DFT results

When Ga on P's site in zinc-blende InP (space group F-43m) (charge -2, atom: In with 1 Ga at 2.50 Å and 3 P at 2.60 Å, 2.5 Å from the defect) is calculated with r2SCAN ΔSCF (remark: such values missed their lab check, which had only other elements; one k-point can split like atoms by about 0.3 eV), the core-level In 3d binding-energy shift (relative to the perfect crystal) is -1.17 eV, the initial-state part of the In 3d shift (relative to the perfect crystal) is -1.07 eV and the final-state (screening) part of the In 3d shift (relative to the perfect crystal) is -0.10 eV.
We ran r2SCAN+rVV10 on hexafluoroacetylacetone (enol) adsorbed on Si0.5Ge0.5(100)-(2×1), with one H on each dimer atom (coverage 0.82 per nm², intact) (remark: one random arrangement of the alloy; at best metastable, as a reacted form is lower in r2SCAN+rVV10) and found that its deformation energy of the surface is 0.00 eV, its deformation energy of the adsorbate is 0.01 eV, its interaction energy of the deformed adsorbate and surface is -0.40 eV and its nonlocal dispersion term of the adsorption energy is -0.32 eV.
When In hopping between interstitial positions in baddeleyite-type HfO$_{2}$ (path: the lowest for long-range travel within one plane, charge +3) is calculated with DFT (r2SCAN) (remark: not checked against measurements), the migration barrier is 2.39 eV.
We ran CCSD(T)//PBE0-D3(BJ) on the gas-phase reaction AlCl3 + HF → AlFCl2 + HCl and found that its reaction enthalpy at 298 K is -25.7 kJ/mol.